DFT results

Cl-passivated Ge(001)-(2×1), reaction AsH3(g) + Cl* → AsH2* + HCl(g) (exchange with a surface group; the two bonds swap partners) at a surface Sn atom next to Ge, 2.56 nm² surface cell
functional: r2SCAN+rVV10
length of the new As-Sn bond in the product: 2.61 Å